Computed values

r²SCAN+rVV10 predicts that a (211) slab of BaIn₂SiTe₆ [I422] has a surface energy of 0.35 J/m^2.
r²SCAN+rVV10 predicts that a (001) slab of Hf₂Bi [P4/nmm] has a surface energy of 0.39 J/m^2.
r²SCAN predicts that a (311) slab of BeRh₂O₄ [Fd-3m] (remark: may be polar) has a surface energy of 1.76 J/m^2.
PBE predicts that a (001) slab of BaIrSi [P4/nmm] has a surface energy of 0.20 J/m^2.
r²SCAN gives the (21-31) surface of Ba6Sr2Pt3P3 [R3] a surface energy of 0.52 J/m^2.
r²SCAN+rVV10 gives a (001) slab of Na₃LiSi₂O₆ [P2₁] a surface energy of 0.58 J/m^2.
r²SCAN predicts that a (10-14) slab of MgHfN₂ [R-3m] has a surface energy of 1.36 J/m^2.
r²SCAN+rVV10 gives a (10-10) slab of CsRb₂BN₂ [P6₃/mmc] a surface energy of 0.29 J/m^2.